Formula; Functional; Remark; Result
junction between GaAs1−xPx (x = 0.9375) and InxAl1−xP (x = 0.4375) on a (001) GaAs0.0625P0.9375 substrate; HSE06+SOC; -; "conduction-band edge of In0.4375Al0.5625P above that of GaAs0.0625P0.9375 -0.411 eV; valence-band edge of GaAs0.0625P0.9375 above that of In0.4375Al0.5625P 0.205 eV; theoretical energy gap of GaAs0.0625P0.9375 2.181 eV; theoretical energy gap of In0.4375Al0.5625P 1.975 eV"
perovskite calcium stannate (010)/orthorhombic barium zinc oxysulfide (010); r2SCAN+rVV10; -; "W_sep 0.76 J/m^2; shortest nearest-neighbor distance across the interface 2.61 angstrom; dipole potential step across the interface 0.76 eV"
Td-WTe2(001)/zircon-type gadolinium vanadate (100) stack; r2SCAN+rVV10 with HSE06 band edges; "this method failed a lab check: a barrier's change between two metals on one substrate; 4f levels left out"; "Schottky barrier Φ_n 0.86 eV; Schottky barrier Φ_p 3.60 eV"
C40 tantalum digermanide (10-10)/cubic PtAl(110); r2SCAN+rVV10; -; "W_sep 3.61 J/m^2; shortest nearest-neighbor distance across the interface 2.52 angstrom; Φ(TaGe2) − Φ(PtAl) -0.85 eV"